Formula	Symmetry	Theory	E_f [eV atom⁻¹]
LiPdTl₂Bi₂	No. 22	PBE	-0.21